Computed values

- amorphous InGaZnO4, O atom (bonded to 1 In, 1 Ga and 2 Zn; 2.92 Å from the defect) at an O vacancy holding one H (charge +1; as H on metal; the missing O was bonded to 2 Ga and 2 Zn; nearest metals Zn at 1.7 Å, Ga at 1.7 Å, Ga at 2.3 Å, Zn at 2.6 Å and Zn at 3.6 Å): HSE06 on r²SCAN geometries (remark: such values missed their lab check; a learned potential made the glass) quadrupole coupling C_Q of ¹⁷O 3.29 MHz
- AlN (aluminum nitride), aluminum vacancy adjacent to an oxygen substitutional on nitrogen (V$_{\mathrm{Al}}$–O$_{\mathrm{N}}$), charge 0, spin 1, about Cs symmetry, nucleus: Al with 4 N at 1.88 to 1.89 Å, 1.88 Å from the atom with the most spin, mean of 2 alike: DFT-HSE06 (remark: the isotropic part lacks core polarization) principal ²⁷Al hyperfine value (smallest in size) -10.3 MHz, principal ²⁷Al hyperfine value (middle in size) -12.5 MHz, principal ²⁷Al hyperfine value (largest in size) -12.9 MHz
- amorphous indium-zinc oxide (1:2 In:Zn), Zn atom (bonded to 4 O; 2.65 Å from the defect) at interstitial H (charge +1; as a hydroxyl; nearest metals Zn at 2.4 Å, Zn at 2.6 Å, Zn at 2.6 Å, Zn at 2.6 Å and Zn at 2.7 Å): HSE06 on r²SCAN geometries (remark: such values missed their lab check; a learned potential made the glass; the structure isn't a minimum in HSE06) quadrupole coupling C_Q of ⁶⁷Zn -10.2 MHz
- Mo(110), with half a layer of O in threefold hollows (2×1), Ti atom (bonded to 4 Cl, and to 2 O of the surface) of intact adsorbed TiCl4, coverage 0.89 per nm²: r²SCAN on r²SCAN+rVV10 geometries (remark: partly dissociated, with a bond stretched by over 18%; at best metastable, as a reacted form is lower) Bader charge of Ti (ground state) 2.06 e, Bader charge of Ti (with the core hole, counting its charge) 1.68 e, adsorbate's gain of Bader electrons with the core hole (which overstates the charge transfer) 1.23